| Formula | Space group | Case | Theory | Distance from the Na atom to its nearest neighbour, O (charge +1) [Å] | Displacement of the Na atom from the lattice site (charge +1) [Å] | Distance from the Na atom to its nearest neighbour, O (charge 0) [Å] | Displacement of the Na atom from the lattice site (charge 0) [Å] |
|---|---|---|---|---|---|---|---|
| MgAl2O4 spinel | Fd-3m | Na on Al's site | HSE06 hybrid DFT | 2.12 | 0.04 | 2.14 | 0.02 |